{"compound": "In7As3Sb4", "space_group": "Cm", "system": "neutral In vacancy (site 6 of 7), 42-atom cell, from the pure elements", "method": "r2SCAN+D4", "remark": "doubtful: it includes the strain energy of another functional's geometry", "E_f [eV]": 2.59}
{"compound": "TaCr5", "space_group": "Cmmm", "method": "HSE12s", "density of states N(E) averaged over approximately EF ± 0.4 eV [states/eV per atom]": 0.426}
{"compound": "Mn4FePtNi4", "space_group": "P4/m", "method": "PBEsol+SOC", "magnetic moment per atom [μB per atom]": 2.04}
{"compound": "Pb5SnS6", "space_group": "C2/m", "system": "neutral S_Pb (site 1 of 3), 36-atom supercell", "method": "DD-RSH-CAM", "theoretical max. energy gap near EF [eV]": 0.762, "theoretical electronic gap between occupied and empty levels [eV]": 0.762}
{"compound": "Hf2Nb2In", "space_group": "I4/mmm", "system": "Al_In, 1 in every 5 substituted", "method": "r2SCAN", "density of states N(E) averaged over approximately EF ± 0.4 eV [states/eV per atom]": 0.847}
{"compound": "ZrTiN", "space_group": "C2/m", "system": "neutral V_Zr, 36-atom supercell", "method": "HSE06", "density of states N(E) averaged over approximately EF ± 0.4 eV [states/eV per atom]": 0.477}
{"compound": "BaSr2Ag6", "space_group": "P6/mmm", "system": "neutral Sr vacancy, 27-atom cell, from the pure elements", "method": "PBEsol", "E_f [eV]": 2.92}
{"compound": "CoVO4", "space_group": "Cmcm", "system": "(110) face, d_slab = 13.5 Å", "method": "MS-PBEl", "magnetic moment per atom [μB per atom]": 0.11}
{"compound": "Rb2MoBr5I", "space_group": "I4mm", "system": "neutral V_Mo, 36-atom supercell", "method": "PBEsol+SOC", "density of states N(E) averaged over approximately EF ± 0.4 eV [states/eV per atom]": 0.358, "net μ_spin per cell [Bohr magnetons]": 5.986, "max. atomic spin moment ms [Bohr magnetons]": 1.687, "maximum absolute site-resolved orbital moment m_orb [Bohr magnetons]": 0.156}
{"compound": "Mg2ScPd", "space_group": "F-43m", "system": "(110) surface, 4.7 Å film", "method": "PBEsol", "γ_surf [J m⁻²]": 1.04}
{"compound": "Co3Si", "space_group": "P6_3/mmc", "system": "Cd_Co, 1 in every 18 substituted", "method": "r2SCAN+rVV10", "density of states N(E) averaged over approximately EF ± 0.4 eV [states/eV per atom]": 1.081}
{"compound": "Fe6PtPdNi4", "space_group": "P4mm", "method": "PBEsol", "a-axis length [angstrom]": 2.565, "unit-cell parameter c [angstrom]": 21.33}